DFT results

According to r2SCAN, La4GeBi (space group C2/c) has a volume of 32.7 Å^3/atom.